First-principles data

r²SCAN run on MgAl₈ (I4/mmm, tetragonal) finished: interband ε_2 at 3 eV = 7.1, interband ε_2 at 5 eV = 1.4
r²SCAN run on Pr₄(SeO₃)₂(SeO₄)F₆ (C2/c, monoclinic) finished: nearest-neighbour Se–O distance = 1.64 angstrom, nearest-neighbour Pr–F distance = 2.37 angstrom